Calculated properties

monoclinic CaFe3O(PO4)3 in P2_1/m, neutral P monovacancy (V_P), in the phosphorus-rich limit, 2e position at fractional coordinates 0.68, 0.25, 0.11; r2SCAN+U; ΔE_f without atomic relaxation 15.95 eV; total moment difference (final − initial) -1 μB
(011)-oriented orthorhombic strontium orthosilicate surface in Fddd, top layer Sr, then O; r2SCAN meta-GGA; occupied surface-state level above the bulk VBM 0.46 eV; surface LUMO depth below the bulk conduction band minimum 0.27 eV; directionally averaged tensile surface stress 0.1 N/m
AgGaTeSe in Cc; r2SCAN+rVV10; Ga–Se nearest-neighbor distance 2.43 Å; Ga–Te nearest-neighbor distance 2.61 Å; Ag–Se nearest-neighbor distance 2.64 Å
(100)-oriented tetragonal Y2HfIr3 surface in P4/mmm, top layer half a plane of Ir, then Y2Hf; r2SCAN meta-GGA; surface formation energy 1.87 J m-2
(010)-oriented orthorhombic CaRhSn2 surface in Cmcm, top layer Ca, then 2 Sn; r2SCAN meta-GGA; change in distance of the outermost Ca atoms from the slab midplane on relaxation -0.20 Å
YTi4N6 in Cmcm, (001) surface, ending in YN over N; r2SCAN meta-GGA; WF 1.99 eV
Ge5Si11 in P1, N on Ge's site, site 1a at 0.0 0.87 0.37; r2SCAN with HSE06 band edges; number of unpaired electrons in the +1 charge state 0.00; number of unpaired electrons in the 0 charge state 1; number of unpaired electrons in the -1 charge state 0.00
(010)-oriented orthorhombic V12PtAl3 surface in Pmmm, top layer V4Al2, then 2 V; r2SCAN meta-GGA; WF 4.46 eV
(11-26)-oriented rhombohedral ScCrN2 surface in R-3m, top layer N, then ScCr; r2SCAN meta-GGA; occupied surface-state level above the bulk VBM 0.30 eV; surface LUMO depth below the bulk conduction band minimum 0.21 eV; directionally averaged tensile surface stress 0.5 N/m
Li2ZrF6 in P-31m, (0001) surface, ending in half a plane of Li over 3 F; r2SCAN meta-GGA; change in distance of the outermost Li atoms from the slab midplane on relaxation -0.54 Å
SrTi0.5Ru0.5O3 in Pm-3m, random substitutional alloy; r2SCAN meta-GGA; E_form -2.76 eV atom⁻¹
hexagonal YZn3N3 in P6_3/mmc, substitutional Mg impurity at the Y site (Mg_Y), chemical potentials set by the host's decomposition products; r2SCAN with HSE06 band edges; defect formation energy at mid-gap 0.32 eV
YAl7N8 in Cm, Al vacancy, site 4b at 0.35 0.25 0.18, in the growth that favours it most; r2SCAN with HSE06 band edges (remark: further charges may be stable); E_f(q = +1, E_F = E_VBM) 4.51 eV; E_f(q = 0, E_F = E_VBM) 5.97 eV; E_f(q = -1, E_F = E_VBM) 7.51 eV; E_f(q = -2, E_F = E_VBM) 9.79 eV; E_f(q = -3, E_F = E_VBM) 12.23 eV
triclinic KC4O3SF9 in P-1; r2SCAN+rVV10; interlayer spacing in the crystal 16.52 Å; d_min (interlayer, atom to atom) 2.83 Å
monoclinic ordered Sr0.25Ca0.75HfO3 in Pm, H interstitial defect (H_i); r2SCAN with HSE06 band edges; ε(−/+) − E_v 4.34 eV; E_c − ε(−/+) 1.73 eV
(10-11)-oriented rhombohedral LaIr3 surface in R-3m, top layer La, then Ir and, on the other side, top layer Ir, then La; r2SCAN meta-GGA; mean surface energy γ 1.82 J m-2; mean tensile surface stress averaged over in-plane directions 3.8 N/m